Computed values

GdxHo1−xTaO4 (x = 0.25) (P2/c), randomly mixed alloy
functional: r²SCAN
avg. NN spacing (Gd–O): 2.39 Å
avg. NN spacing (Ho–O): 2.36 Å